Computed values

atomic Br adsorbed on bare NiAl(110) (coverage 1.08 per nm²) was studied in RPBE, where its shortest bond from adsorbate Br to surface Al equals 2.55 Å.
atomic Br adsorbed on Al/Sc-terminated Al3Sc(111) precovered with 13.8 Al per nm² (A = 1.16 nm²) was studied in rev-vdW-DF2, where its shortest bond from adsorbate Br to surface Al equals 2.64 Å.